Simulation summary

- Ga2CuTe3I (Cm): r2SCAN + SOC spin splitting of the valence band 9 meV, spin-splitting parameter α of the valence band 0.24 eV Å, CB spin splitting 25 meV